First-principles data

Formula & Symmetry & System & Functional & Remark & WF [eV] \\
\hline
RuCo$_2$CuAl$_4$(100) surface & I4/mmm, no. 139 & film 3.9 angstroms in thickness & DFT (r2SCAN) & - & 4.73 \\
MgScIr$_2$Ga$_2$(11$\bar{2}$0) surface & P$\bar{3}$m1, no. 164 & film 4.3 angstroms in thickness & DFT-PBEsol & - & 4.19 \\
Y2CoZn & Fm-3m & (110) surface, 12.0 Å film & DFT (r2SCAN) & - & 3.32 \\
NiZn$_2$Al$_6$(10$\bar{1}$0) surface & P$\bar{6}$2m, no. 189 & film 6.0 angstroms in thickness & r²SCAN+rVV10 & - & 4.55 \\
Hf$_6$CN$_2$(11$\bar{2}$0) surface & P$\bar{3}$1m, no. 162 & film 5.6 angstroms in thickness & vdW-DF3-opt2 & - & 3.66 \\
BaMnPF(100) surface & P4/nmm, no. 129 & film 5.9 angstroms in thickness & hybrid DFT (HSE06) & doubtful & 2.46 \\
Ti$_2$NbMoC$_4$(11$\bar{2}$0) surface & R$\bar{3}$m, no. 166 & film 4.6 angstroms in thickness & DFT (r2SCAN) & - & 4.04 \\
MoCo$_2$Al(110) surface & Fm$\bar{3}$m, no. 225 & film 4.1 angstroms in thickness & DFT-PBEsol & - & 4.88 \\